Relaxed structures from a DFT study of P on In's site in InAl3As4 (P-43m)

They can include metastable forms and reference structures, such as a clean host or a free molecule. Learned potentials proposed many of the starting structures, and made any amorphous part.

A periodic cell (Al18As24In5P, charge +2), relaxed in r2SCAN:
48
Lattice="-5.7807 -5.7807 5.7807 -5.7807 5.7807 5.7807 -5.7807 0 -11.5614" pbc="T T T"
Al -8.662 0.092 -8.665
As -7.308 1.546 -7.24
Al -8.672 -2.895 -5.853
In -5.799 -0.011 -5.742
Al -8.682 2.926 -5.706
As -10.177 -4.392 -4.411
As -7.326 -1.55 -4.281
As -10.047 1.49 -4.272
As -13.083 -1.481 -4.248
Al -11.617 -2.903 -2.894
Al -2.888 -0.058 -2.878
Al -8.663 -0.021 -2.882
Al -11.489 2.927 -2.917
Al -5.773 2.865 -2.871
As -13.036 1.549 -1.557
As -7.3 -4.291 -1.544
As -10.042 -1.565 -1.543
As -4.315 -1.497 -1.508
As -7.292 1.487 -1.491
As -10.06 4.297 -1.491
As -15.949 -1.355 -1.383
In -11.533 -0.008 -0.057
Al -8.672 -2.936 -0.003
In -5.803 -0.009 0.048
Al -8.67 2.885 -0.002
As -1.385 -1.354 1.381
As -10.038 -4.293 1.542
As -7.298 -1.564 1.535
As -13.026 -1.493 1.499
As -10.048 1.487 1.487
As -7.276 4.299 1.483
As -4.307 1.552 1.554
Al -5.721 -2.899 2.885
Al -14.45 -0.054 2.873
Al -8.678 -0.023 2.878
Al -11.568 2.865 2.863
Al -5.85 2.933 2.916
As -4.25 -1.484 4.241
As -10.012 -1.556 4.274
As -7.294 1.492 4.265
As -7.169 -4.381 4.398
In -11.535 -0.011 5.732
Al -8.655 2.929 5.699
P -5.789 -5.765 5.774
In -5.778 0.012 5.774
Al -8.668 -2.894 5.852
As -10.029 1.548 7.233
Al -8.678 0.089 8.657

A periodic cell (Al18As24In5P), relaxed in r2SCAN:
48
Lattice="-5.7807 -5.7807 5.7807 -5.7807 5.7807 5.7807 -5.7807 0 -11.5614" pbc="T T T"
As -7.233 -1.456 -10.092
Al -8.647 0.032 -8.675
As -10.039 -1.488 -7.292
As -7.285 1.528 -7.266
P -11.554 -5.777 -5.772
Al -8.672 -2.891 -5.793
In -11.552 0.012 -5.777
In -5.776 0.01 -5.768
Al -8.679 2.921 -5.759
As -10.085 -4.295 -4.308
As -13.065 -1.486 -4.259
As -7.287 -1.508 -4.275
As -10.045 1.51 -4.27
Al -11.565 -2.896 -2.899
Al -5.774 -2.886 -2.89
Al -14.459 0.033 -2.875
Al -8.66 0.001 -2.886
Al -2.866 0.008 -2.87
Al -11.533 2.922 -2.902
As -7.281 -4.267 -1.509
As -15.874 -1.456 -1.458
As -10.045 -1.514 -1.517
As -4.268 -1.494 -1.505
As -13.045 1.533 -1.519
As -7.277 1.505 -1.494
As -10.046 4.294 -1.496
Al -8.659 -2.887 0.006
In -11.548 0.002 -0.013
In -5.768 0.003 0.021
Al -8.663 2.899 0.005
As -10.043 -4.266 1.517
As -13.053 -1.49 1.513
As -7.272 -1.512 1.528
As -10.045 1.506 1.508
As -4.275 1.533 1.531
As -7.276 4.295 1.504
Al -11.551 -2.886 2.899
Al -5.756 -2.901 2.91
Al -14.458 0.01 2.879
Al -8.662 0 2.897
Al -5.792 2.923 2.913
As -7.237 -4.303 4.326
As -10.032 -1.513 4.283
As -7.281 1.511 4.28
Al -8.648 -2.893 5.805
In -11.544 0.005 5.771
Al -8.647 2.919 5.77
As -10.041 1.523 7.274

A periodic cell (Al18As24In5P, charge -2), relaxed in r2SCAN with forces of up to 0.12 eV/Å left:
48
Lattice="-5.7807 -5.7807 5.7807 -5.7807 5.7807 5.7807 -5.7807 0 -11.5614" pbc="T T T"
As -7.293 1.531 -7.28
Al -8.701 -2.852 -5.812
In -5.768 0.029 -5.788
Al -8.737 2.941 -5.787
P -11.034 5.253 -5.252
As -10.073 -4.144 -4.27
As -7.29 -1.479 -4.304
As -10.065 1.502 -4.283
Al -5.813 -2.877 -2.9
Al -11.597 -2.845 -2.905
Al -8.683 0 -2.902
Al -11.569 2.93 -2.94
Al -2.805 0.097 -2.824
As -4.276 -1.484 -1.554
As -7.317 -4.294 -1.544
As -10.07 -1.482 -1.505
As -13.083 1.528 -1.521
As -7.288 1.506 -1.505
As -10.077 4.285 -1.516
Al -8.668 -2.884 -0.023
In -11.591 0.017 -0.01
In -5.764 -0.014 0.001
Al -8.69 2.912 -0.012
As -10.034 -4.257 1.511
As -13.084 -1.499 1.496
As -7.294 -1.505 1.501
As -10.075 1.518 1.498
As -4.278 1.538 1.473
As -7.312 4.306 1.485
Al -14.569 0.003 2.777
Al -2.871 0.043 2.842
Al -5.809 2.909 2.847
Al -11.563 -2.876 2.874
Al -5.853 -2.946 2.949
Al -8.688 0 2.868
As -4.276 -1.472 4.221
As -4.315 4.25 4.232
As -10.046 -1.512 4.262
As -7.298 1.508 4.252
As -7.099 -4.429 4.449
Al -8.593 -2.944 5.703
Al -8.689 2.915 5.743
In -11.565 0.006 5.752
In -5.784 -0.004 5.768
As -7.332 -1.466 7.279
As -10.086 1.538 7.257
As -7.298 4.258 7.256
Al -8.734 0.034 8.671

A periodic cell (Al18As24In5P, charge -1, atomic moments summing to 0.5 μB), relaxed in r2SCAN with forces of up to 0.13 eV/Å left:
48
Lattice="-5.7807 -5.7807 5.7807 -5.7807 5.7807 5.7807 -5.7807 0 -11.5614" pbc="T T T"
As -7.301 1.527 -7.268
Al -8.71 -2.879 -5.833
In -5.782 0.01 -5.777
Al -8.725 2.938 -5.777
P -10.926 5.135 -5.15
As -10.11 -4.25 -4.308
As -7.318 -1.506 -4.304
As -10.069 1.498 -4.285
Al -11.622 -2.872 -2.915
Al -5.804 -2.875 -2.907
Al -8.684 0.001 -2.903
Al -11.561 2.925 -2.929
Al -2.825 0.105 -2.839
As -4.283 -1.466 -1.555
As -7.293 -4.276 -1.524
As -10.074 -1.509 -1.534
As -13.071 1.521 -1.524
As -7.295 1.506 -1.507
As -10.072 4.292 -1.511
Al -8.681 -2.885 -0.022
In -11.574 0.003 -0.022
In -5.776 -0.003 0.008
Al -8.683 2.915 -0.013
As -10.056 -4.255 1.503
As -13.077 -1.488 1.496
As -7.308 -1.5 1.494
As -1.483 -1.469 1.452
As -10.074 1.521 1.485
As -4.288 1.559 1.482
As -7.314 4.322 1.484
Al -14.503 0.015 2.843
Al -11.572 -2.877 2.876
Al -5.864 -2.933 2.932
Al -8.694 0.008 2.862
Al -2.886 0.067 2.853
Al -5.832 2.923 2.859
As -4.279 -1.483 4.213
As -10.053 -1.505 4.252
As -7.295 1.505 4.253
As -4.333 4.3 4.266
As -7.127 -4.408 4.423
Al -8.612 -2.934 5.692
Al -8.677 2.933 5.714
In -11.544 0.01 5.761
In -5.783 -0.008 5.767
As -7.341 -1.476 7.275
As -10.066 1.569 7.254
Al -8.719 0.058 8.658

A periodic cell (Al18As24In5P, charge +1, atomic moments summing to 0.5 μB), relaxed in r2SCAN with forces of up to 0.12 eV/Å left:
48
Lattice="-5.7807 -5.7807 5.7807 -5.7807 5.7807 5.7807 -5.7807 0 -11.5614" pbc="T T T"
Al -8.651 0.056 -8.682
As -7.306 1.535 -7.256
Al -8.682 -2.908 -5.83
In -5.797 0.001 -5.75
Al -8.69 2.929 -5.738
As -10.141 -4.353 -4.366
As -7.318 -1.543 -4.282
As -10.045 1.494 -4.276
Al -11.599 -2.912 -2.909
Al -8.665 -0.017 -2.888
Al -2.873 -0.03 -2.871
Al -11.509 2.93 -2.922
Al -5.773 2.875 -2.881
As -13.039 1.542 -1.554
As -7.303 -4.283 -1.539
As -10.05 -1.552 -1.543
As -4.303 -1.495 -1.509
As -7.286 1.49 -1.498
As -10.059 4.296 -1.49
Al -8.67 -2.914 -0.004
In -11.544 -0.006 -0.045
In -5.792 -0.006 0.042
Al -8.668 2.886 -0.004
As -1.415 -1.406 1.413
As -10.035 -4.283 1.531
As -7.289 -1.554 1.538
As -13.039 -1.496 1.502
As -10.052 1.493 1.492
As -4.298 1.543 1.547
As -7.279 4.296 1.484
Al -5.738 -2.913 2.904
Al -14.466 -0.029 2.864
Al -8.674 -0.016 2.881
Al -11.566 2.876 2.873
Al -5.826 2.932 2.917
As -10.02 -1.542 4.274
As -4.254 -1.485 4.25
As -7.292 1.495 4.267
As -7.201 -4.353 4.363
In -11.543 -0.001 5.74
Al -8.651 2.928 5.728
P -5.786 -5.77 5.783
Al -8.658 -2.907 5.823
In -5.781 0.009 5.779
As -10.033 1.534 7.247
As -7.305 -1.488 7.306
Al -8.689 0.055 8.676
As -10.144 -1.403 10.144

A periodic cell (Al18As24In5P), relaxed in r2SCAN with forces of up to 0.13 eV/Å left:
48
Lattice="-5.7807 -5.7807 5.7807 -5.7807 5.7807 5.7807 -5.7807 0 -11.5614" pbc="T T T"
Al -8.645 0.092 -8.66
As -9.986 -1.498 -7.29
As -7.295 1.595 -7.259
In -5.816 0.006 -5.779
Al -8.719 -2.936 -5.692
Al -8.678 2.938 -5.693
As -10.209 -4.404 -4.425
As -7.288 -1.507 -4.26
As -10.052 1.486 -4.27
As -13.064 -1.494 -4.209
Al -11.468 -2.933 -2.931
Al -8.647 0 -2.867
Al -2.895 -0.004 -2.891
Al -14.452 0.084 -2.871
Al -11.486 2.936 -2.903
As -7.279 -4.267 -1.508
As -10.025 -1.51 -1.5
As -4.291 -1.498 -1.507
As -7.278 1.511 -1.481
As -13.053 1.587 -1.518
As -10.034 4.328 -1.503
Al -8.658 -2.901 0.015
In -11.558 0.006 -0.043
In -5.796 -0.029 0.025
Al -8.681 2.903 -0.001
As -1.437 -1.415 1.424
As -10.068 -4.275 1.504
As -13.054 -1.449 1.538
As -10.053 1.493 1.5
As -4.309 1.51 1.526
As -7.288 4.289 1.487
As -7.271 -1.557 1.564
Al -14.512 0.107 2.832
Al -11.553 -2.885 2.898
Al -5.691 -2.916 2.921
Al -8.666 -0.016 2.894
Al -11.561 2.888 2.888
Al -5.817 2.918 2.913
As -10.002 -1.552 4.293
As -7.285 1.482 4.279
As -7.21 -4.369 4.356
P -6.531 5.027 5.035
In -11.557 -0.025 5.745
In -5.782 -0.024 5.773
Al -8.652 2.915 5.751
Al -8.645 -2.91 5.871
As -10.05 1.502 7.245
As -10.138 -1.421 10.131

A periodic cell (Al18As24In5P, charge -2), relaxed in r2SCAN with forces of up to 0.10 eV/Å left:
48
Lattice="-5.7807 -5.7807 5.7807 -5.7807 5.7807 5.7807 -5.7807 0 -11.5614" pbc="T T T"
As -7.333 1.49 -7.309
Al -8.762 2.928 -5.879
Al -8.724 -2.955 -5.811
In -5.818 -0.022 -5.844
As -10.147 -4.284 -4.296
As -7.304 -1.549 -4.32
As -10.071 1.477 -4.324
As -13.075 -1.494 -4.217
Al -2.869 -0.067 -3.012
Al -11.573 -2.892 -2.88
Al -8.683 -0.027 -2.943
Al -11.594 2.855 -2.943
As -7.299 -4.329 -1.579
As -4.251 -1.534 -1.565
As -7.277 1.484 -1.583
As -10.045 -1.511 -1.511
As -13.106 1.474 -1.544
As -10.079 4.224 -1.538
In -5.754 0.006 -0.076
Al -8.649 -2.926 -0.048
In -11.601 -0.022 -0.027
Al -8.659 2.837 -0.044
As -10.07 -4.315 1.425
As -7.267 -1.496 1.417
As -7.251 4.22 1.417
As -13.083 -1.554 1.471
As -1.527 -1.519 1.512
As -4.292 1.442 1.526
As -10.058 1.457 1.473
Al -5.734 -2.9 2.755
Al -14.512 -0.05 2.806
Al -11.564 2.858 2.848
Al -11.501 -2.875 2.87
Al -8.693 -0.08 2.886
Al -2.925 -0.07 2.9
Al -5.714 2.934 2.916
As -7.298 -4.249 3.974
As -7.279 1.483 4.211
As -9.924 -1.658 4.319
As -4.329 -1.555 4.278
As -4.48 4.405 4.43
In -11.5 -0.08 5.651
Al -8.622 2.871 5.746
In -5.836 -0.028 5.766
Al -8.212 -3.357 6.046
P -6.374 -5.208 6.125
As -10.037 1.46 7.199
Al -8.799 -0.081 8.729

A periodic cell (Al18As24In5P, charge -2), relaxed in r2SCAN with forces of up to 0.11 eV/Å left:
48
Lattice="-5.7807 -5.7807 5.7807 -5.7807 5.7807 5.7807 -5.7807 0 -11.5614" pbc="T T T"
Al -8.582 -0.044 -8.744
As -7.338 1.501 -7.226
P -10.992 -5.142 -6.179
Al -9.004 -3.172 -5.936
In -11.54 0.01 -5.789
Al -8.752 2.908 -5.763
In -5.857 -0.038 -5.712
As -7.424 -1.603 -4.338
As -13.055 -1.502 -4.284
As -10.092 1.514 -4.229
As -10.097 -4.229 -4.033
Al -5.865 -2.857 -2.886
Al -8.691 -0.044 -2.899
Al -5.814 2.888 -2.863
Al -11.664 2.958 -2.934
Al -11.639 -2.865 -2.788
Al -2.872 -0.013 -2.82
As -7.314 -4.282 -1.455
As -4.292 -1.53 -1.49
As -13.074 1.488 -1.523
As -7.318 1.484 -1.489
As -10.094 -1.481 -1.44
As -10.113 4.241 -1.447
Al -8.712 -2.894 0.042
In -11.606 0.026 0.045
In -5.772 0.003 0.01
Al -8.707 2.871 0.033
As -13.118 -1.5 1.543
As -7.309 -1.487 1.509
As -4.272 1.506 1.527
As -7.295 4.268 1.525
As -10.082 -4.3 1.556
As -10.095 1.509 1.56
Al -5.785 -2.885 2.902
Al -8.687 -0.001 2.922
Al -5.781 2.888 2.928
Al -14.513 -0.032 2.976
As -4.284 -1.459 4.217
As -7.255 -4.245 4.294
As -10.074 -1.513 4.302
As -7.308 1.51 4.303
Al -8.66 -2.907 5.804
In -11.562 0.014 5.818
Al -8.612 2.954 5.866
As -7.118 4.437 7.118
As -10.046 1.52 7.293
Al -8.686 -0.019 8.678
As -10.076 -1.49 10.045

A periodic cell (Al18As24In5P), relaxed in r2SCAN with forces of up to 0.14 eV/Å left:
48
Lattice="-5.7807 -5.7807 5.7807 -5.7807 5.7807 5.7807 -5.7807 0 -11.5614" pbc="T T T"
As -7.304 1.512 -7.253
Al -8.709 -2.901 -5.88
In -5.792 -0.014 -5.76
Al -8.698 2.925 -5.76
P -10.817 5.04 -5.046
As -10.143 -4.356 -4.363
As -7.351 -1.54 -4.308
As -10.066 1.492 -4.289
Al -11.666 -2.904 -2.93
Al -5.802 -2.874 -2.911
Al -8.684 -0.004 -2.905
Al -11.538 2.924 -2.921
Al -2.841 0.115 -2.844
As -10.08 -1.547 -1.579
As -4.296 -1.445 -1.551
As -7.285 -4.265 -1.517
As -13.043 1.519 -1.534
As -7.299 1.505 -1.51
As -10.063 4.296 -1.5
Al -8.693 -2.888 -0.029
In -11.551 -0.02 -0.039
In -5.791 0.014 0.025
Al -8.67 2.913 -0.009
As -1.427 -1.407 1.418
As -10.07 -4.255 1.495
As -13.056 -1.487 1.495
As -7.323 -1.5 1.487
As -10.076 1.524 1.471
As -4.303 1.598 1.506
As -7.315 4.344 1.488
Al -11.571 -2.885 2.881
Al -5.882 -2.924 2.919
Al -14.458 0.003 2.877
Al -8.702 0.012 2.853
Al -2.9 0.097 2.857
Al -5.869 2.947 2.889
As -10.057 -1.499 4.243
As -4.283 -1.487 4.196
As -7.3 1.497 4.26
As -7.146 -4.392 4.413
Al -8.633 -2.924 5.684
Al -8.671 2.951 5.683
In -11.531 0.017 5.759
In -5.785 -0.013 5.771
As -10.054 1.604 7.248
As -7.365 -1.48 7.278
Al -8.709 0.1 8.652
As -10.132 -1.411 10.124

A periodic cell (Al36As48In11P, charge +2), relaxed in r2SCAN:
96
Lattice="5.7807 11.5614 5.7807 5.7807 5.7807 -11.5614 -5.7807 11.5614 -5.7807" pbc="T T T"
As 1.393 18.744 -15.947
Al 0.077 14.474 -14.464
As 4.26 24.607 -13.081
As 1.505 15.851 -13.036
In -0.003 11.586 -11.556
Al 2.884 20.23 -11.566
Al 2.898 8.674 -11.489
Al 2.903 14.462 -11.541
In 0.005 17.373 -11.541
As 4.275 10.1 -10.056
As -1.499 15.856 -10.06
As 4.279 15.865 -10.052
As 4.278 21.615 -10.063
As 1.506 13.087 -10.047
As 1.514 18.868 -10.043
Al 2.904 5.862 -8.69
Al 5.713 8.673 -8.683
Al -2.91 11.643 -8.655
Al 2.882 11.585 -8.653
Al 0.017 14.491 -8.669
Al 5.768 14.46 -8.679
Al 2.886 17.355 -8.658
Al 5.783 20.238 -8.66
Al 2.905 23.134 -8.689
Al -0.027 8.711 -8.645
As 4.266 7.308 -7.266
As 7.278 10.022 -7.323
As 1.501 10.075 -7.279
As -1.485 13.089 -7.295
As 4.27 13.094 -7.284
As 1.498 15.873 -7.258
As 7.255 15.859 -7.282
As 4.255 18.882 -7.28
As 1.513 21.645 -7.291
As 7.31 21.596 -7.264
As 4.289 24.677 -7.338
As 10.166 18.748 -7.174
Al 8.68 14.474 -5.854
Al 2.914 2.93 -5.805
In 0.005 5.805 -5.783
Al 2.892 8.71 -5.763
In 0.019 11.592 -5.776
In 5.806 11.586 -5.81
Al -2.904 14.452 -5.847
Al 2.889 14.476 -5.772
In -0.029 17.367 -5.755
In 5.751 17.372 -5.779
Al 2.87 20.258 -5.767
Al -2.904 8.694 -5.703
As 10.184 15.969 -4.41
As 1.514 7.307 -4.274
As -1.474 10.07 -4.276
As 4.303 10.093 -4.283
As 1.517 13.087 -4.266
As 7.332 13.114 -4.293
As -1.543 15.802 -4.285
As 4.269 15.865 -4.268
As 7.249 18.875 -4.262
As 1.488 18.894 -4.228
As 4.228 21.657 -4.244
Al 0.071 2.893 -2.881
Al -2.867 5.766 -2.866
Al 2.907 5.805 -2.899
Al 0.02 8.682 -2.876
Al 5.788 8.696 -2.891
Al -2.894 11.5 -2.893
Al 2.904 11.575 -2.894
Al -0.006 14.449 -2.895
Al 5.793 14.478 -2.911
Al 2.872 17.353 -2.875
Al -0.075 20.253 -2.881
As 7.317 15.876 -1.552
As 1.506 4.318 -1.505
As -1.51 7.311 -1.509
As 4.277 7.313 -1.51
As 1.511 10.084 -1.501
As -1.541 13.072 -1.54
As 4.28 13.101 -1.524
As 1.499 15.833 -1.502
As 4.224 18.896 -1.49
As 1.371 21.747 -1.377
P 0.004 0.024 0.005
In 0 5.822 0
Al 2.882 8.679 -0.01
In 0 11.583 0
In 5.782 11.592 -0.029
Al 2.901 14.457 0.004
In -0.004 17.335 -0.003
As 1.511 7.306 1.512
As 4.279 10.079 1.475
As 1.537 13.079 1.538
As 7.299 13.094 1.471
As 4.298 15.815 1.531
As 1.514 18.821 1.514
Al 2.869 5.76 2.868
Al 2.893 11.508 2.895

A periodic cell (Al36As48In11P), relaxed in r2SCAN with forces of up to 0.11 eV/Å left:
96
Lattice="5.7807 11.5614 5.7807 5.7807 5.7807 -11.5614 -5.7807 11.5614 -5.7807" pbc="T T T"
As 1.457 18.823 -15.882
Al 0.008 14.468 -14.463
Al 2.886 23.109 -14.454
As 4.265 13.076 -13.075
As 1.502 15.839 -13.058
As 4.251 18.847 -13.088
As 4.262 24.63 -13.078
In 5.778 11.58 -11.562
Al 2.89 14.452 -11.557
In -0.003 17.35 -11.559
Al 2.887 20.231 -11.562
P 5.781 28.886 -11.558
Al 2.91 8.655 -11.537
As 4.278 10.074 -10.058
As 1.507 13.067 -10.054
As -1.503 15.84 -10.059
As 4.278 15.842 -10.058
As 1.509 18.849 -10.05
As 4.281 21.616 -10.061
As 7.291 13.07 -10.049
As 7.303 18.84 -10.037
As 7.292 24.626 -10.047
Al 2.898 5.798 -8.678
Al -0.012 8.68 -8.665
Al 5.762 8.659 -8.69
Al -2.902 11.579 -8.661
Al 2.887 11.561 -8.667
Al 0.003 14.455 -8.673
Al 5.78 14.452 -8.671
Al 2.888 17.337 -8.667
Al 5.788 20.233 -8.666
Al 2.894 23.119 -8.673
Al 8.695 17.328 -8.645
As 4.267 7.297 -7.284
As 7.277 10.037 -7.301
As 1.501 10.058 -7.282
As -1.505 13.078 -7.292
As 4.269 13.075 -7.289
As 1.5 15.84 -7.277
As 7.278 15.838 -7.282
As 4.265 18.857 -7.291
As 1.503 21.622 -7.284
As 7.306 21.599 -7.271
As 4.276 24.641 -7.303
Al 2.894 2.9 -5.791
Al -2.905 8.687 -5.77
Al 2.886 8.675 -5.776
In 0.001 11.57 -5.782
In 5.789 11.568 -5.786
Al -2.911 14.439 -5.796
Al 2.889 14.453 -5.776
Al 8.685 14.469 -5.785
In -0.007 17.349 -5.772
In 5.776 17.352 -5.782
Al 2.884 20.235 -5.776
In 5.775 23.125 -5.781
As 1.506 7.287 -4.272
As -1.498 10.059 -4.279
As 4.284 10.06 -4.281
As 1.509 13.069 -4.269
As 7.303 13.08 -4.276
As -1.522 15.819 -4.284
As 4.276 15.843 -4.277
As 10.078 15.882 -4.297
As 1.501 18.86 -4.257
As 7.275 18.856 -4.266
As 4.252 21.628 -4.265
Al 0.024 2.875 -2.869
Al 2.892 5.78 -2.892
Al 0.001 8.671 -2.89
Al 5.783 8.672 -2.89
Al -2.915 11.548 -2.914
Al 2.892 11.556 -2.892
Al -0.004 14.451 -2.892
Al 5.782 14.454 -2.895
Al 2.887 17.339 -2.885
Al -0.008 20.25 -2.874
As 1.503 4.292 -1.5
As 4.269 7.294 -1.51
As 1.502 10.06 -1.502
As 4.267 13.076 -1.514
As 1.5 15.834 -1.498
As 7.293 15.847 -1.525
As 4.257 18.861 -1.502
As 1.482 21.661 -1.483
Al 2.887 8.671 0.001
In -0.003 11.569 -0.002
In 5.778 11.57 -0.004
Al 2.892 14.452 0.009
In 5.777 17.343 -0.003
In -0.002 17.352 -0.001
As 4.277 10.058 1.498
As 7.294 13.075 1.494
As 4.289 15.815 1.527
Al 2.894 17.329 2.895
As 4.323 13.04 4.324

A periodic cell (Al36As48In11P, charge -2), relaxed in r2SCAN:
96
Lattice="5.7807 11.5614 5.7807 5.7807 5.7807 -11.5614 -5.7807 11.5614 -5.7807" pbc="T T T"
P 0.558 16.777 -16.782
As 1.503 18.912 -15.828
Al 0.008 14.484 -14.492
Al 2.793 17.302 -14.545
As 4.26 13.071 -13.08
As 1.5 15.822 -13.051
As 4.237 18.805 -13.102
Al 2.881 14.447 -11.554
In -0.001 17.345 -11.574
Al 2.897 20.216 -11.586
As 4.25 10.053 -10.08
As 1.496 13.059 -10.051
As 7.284 13.066 -10.056
As -1.51 15.837 -10.07
As 4.287 15.837 -10.066
As 1.509 18.849 -10.055
As 4.27 21.611 -10.069
Al 5.765 8.679 -8.705
Al 2.884 11.546 -8.684
Al -0.01 14.445 -8.677
Al 5.791 14.463 -8.664
Al 2.897 17.333 -8.675
Al 5.795 20.233 -8.679
Al 2.905 23.125 -8.662
As 4.264 7.295 -7.303
As 1.489 10.056 -7.287
As 7.27 10.051 -7.291
As -1.529 13.074 -7.298
As 4.267 13.067 -7.297
As 1.502 15.834 -7.29
As 7.301 15.855 -7.302
As 4.274 18.85 -7.289
As 1.502 21.621 -7.284
As 7.306 21.59 -7.281
As 4.304 24.621 -7.29
Al 8.758 20.143 -5.868
Al -2.941 8.712 -5.773
Al 2.883 8.668 -5.786
In -0.017 11.566 -5.781
In 5.786 11.571 -5.775
Al 2.892 14.45 -5.781
Al -2.934 14.453 -5.793
Al 8.681 14.479 -5.785
In 0.001 17.346 -5.778
In 5.804 17.346 -5.778
Al 2.892 20.233 -5.772
In 5.782 23.089 -5.789
Al 2.892 25.991 -5.796
As 1.507 7.28 -4.283
As -1.493 10.044 -4.281
As 4.273 10.057 -4.278
As 1.504 13.07 -4.272
As 7.299 13.073 -4.276
As -1.516 15.827 -4.293
As 4.279 15.841 -4.281
As 10.044 15.826 -4.263
As 1.504 18.848 -4.271
As 7.297 18.876 -4.288
As 4.262 21.619 -4.258
Al 2.873 5.766 -2.895
Al 0.003 8.668 -2.898
Al 5.779 8.669 -2.888
Al 2.885 11.555 -2.884
Al -0.028 14.435 -2.883
Al 5.792 14.456 -2.891
Al -2.892 17.328 -2.892
Al 2.899 17.345 -2.878
Al 8.675 17.345 -2.93
Al 5.765 20.21 -2.887
Al -0.003 20.255 -2.891
Al 2.849 23.121 -2.89
As 1.479 4.268 -1.531
As 4.262 7.286 -1.515
As 1.495 10.057 -1.495
As 4.274 13.072 -1.511
As 1.495 15.829 -1.513
As 7.306 15.841 -1.519
As 4.268 18.844 -1.476
As -1.513 18.85 -1.516
As 1.512 21.602 -1.533
In -0.006 5.774 -0.006
Al 2.893 8.68 0.009
In -0.001 11.597 0
In 5.783 11.566 0.02
Al 2.884 14.453 0.012
In 5.773 17.314 -0.003
In 0.004 17.35 0.002
As 4.259 10.072 1.514
As 1.528 13.055 1.526
As 7.274 13.094 1.514
As 4.283 15.812 1.521
As 1.514 18.835 1.514
Al 2.882 17.311 2.881
Al 2.985 11.646 2.981
Al 5.692 14.361 2.974
As 4.461 12.889 4.459

A periodic cell (Al36As48In11P, charge -1, atomic moments summing to 0.5 μB), relaxed in r2SCAN:
96
Lattice="5.7807 11.5614 5.7807 5.7807 5.7807 -11.5614 -5.7807 11.5614 -5.7807" pbc="T T T"
P 0.654 16.668 -16.68
As 1.483 18.821 -15.844
Al 0.016 14.457 -14.451
Al 2.87 17.315 -14.463
Al 2.887 23.097 -14.448
As 4.266 13.058 -13.067
As 4.274 18.825 -13.059
As 4.272 24.609 -13.065
As 1.51 15.825 -13.037
In 5.781 11.548 -11.553
Al -2.886 14.439 -11.555
In 0.007 17.339 -11.55
Al 2.898 20.216 -11.558
Al 2.894 14.44 -11.543
In 5.804 17.36 -11.531
In 5.793 23.119 -11.544
As 4.254 10.044 -10.073
As 4.285 15.834 -10.051
As 4.277 21.608 -10.051
As 1.505 13.057 -10.039
As 7.29 13.057 -10.044
As -1.501 15.832 -10.05
As 1.516 18.842 -10.037
As 7.323 18.842 -10.014
As 7.299 24.613 -10.036
Al 2.896 5.805 -8.694
Al 5.75 8.658 -8.695
Al 2.893 11.542 -8.67
Al 0.003 14.447 -8.66
Al 5.795 14.456 -8.661
Al 2.902 17.33 -8.653
Al 0.006 20.223 -8.652
Al 5.797 20.227 -8.662
Al 2.907 23.117 -8.652
Al 8.67 23.087 -8.667
Al 8.768 17.42 -8.568
As 4.271 7.286 -7.278
As 7.277 10.025 -7.295
As 1.503 10.051 -7.272
As -1.511 13.064 -7.284
As 4.277 13.064 -7.289
As 1.506 15.833 -7.265
As 7.302 15.851 -7.298
As 4.279 18.847 -7.271
As 1.507 21.616 -7.27
As 7.31 21.583 -7.269
As 4.294 24.616 -7.268
As 10.247 18.659 -7.087
Al 8.763 20.136 -5.857
Al -2.906 8.684 -5.757
Al 2.894 8.669 -5.766
In 0.001 11.56 -5.767
In 5.8 11.565 -5.779
Al -2.929 14.433 -5.802
Al 2.901 14.443 -5.766
Al 8.688 14.472 -5.802
In -0.008 17.341 -5.758
In 5.809 17.339 -5.766
Al 2.89 20.225 -5.759
In 5.792 23.089 -5.769
As 1.513 7.279 -4.268
As -1.485 10.047 -4.265
As 4.292 10.057 -4.266
As 1.516 13.062 -4.257
As 7.32 13.076 -4.272
As -1.524 15.803 -4.28
As 4.286 15.837 -4.268
As 10.085 15.849 -4.278
As 7.298 18.878 -4.281
As 1.5 18.852 -4.24
As 4.257 21.617 -4.243
Al 2.88 5.761 -2.88
Al 0.007 8.66 -2.879
Al 2.9 11.551 -2.872
Al -0.007 14.436 -2.875
Al 5.797 14.447 -2.885
Al 2.902 17.336 -2.868
Al -0.028 20.25 -2.874
Al 5.778 20.22 -2.877
Al 2.858 23.143 -2.881
As 1.481 4.261 -1.519
As 4.262 7.282 -1.498
As 1.503 10.054 -1.49
As 4.285 13.068 -1.496
As 1.504 15.827 -1.498
As 7.314 15.838 -1.518
As 4.283 18.837 -1.479
As 1.49 21.626 -1.481
Al 2.891 8.675 0.02
In 5.788 11.558 0.032
Al 2.894 14.447 0.023
In 5.785 17.311 0.016
As 4.256 10.071 1.525
As 7.272 13.095 1.523
As 4.289 15.802 1.534
Al 5.697 14.355 2.99
